DFT results

- Si: silicon with 2 C and 1 Ni added, and 1 Si removed, structure 3c7b19: PBEsol E − E_start -0.22 eV